First-principles data

Q: What does B3LYP-D4/C-PCM give for the first transition state in the aqueous oxidation of the Si-Si bond of SiH2(SiH3)-SiH3 (a cluster model of silicon) by H2O2 (3 further explicit waters, etchant at 1 mol/L, multistep oxidation; at this point: Si-O forms and 2 H transfers)?
A: The d(Si–Si) for the bond to the leaving group is 2.357 Å and the unsigned wavenumber of the imaginary mode is 670 cm^-1.

Q: What does B3LYP-D4/C-PCM give for the second intermediate in the aqueous cleavage of the Si-Si bond of SiH2(OH)-SiH3 (a cluster model of silicon) by OH⁻ (3 further explicit waters, etchant at 1 mol/L, associative path; at this point: with the bond broken and a new group on the center)?
A: The d(Si–Si) for the bond to the leaving group is 4.115 Å.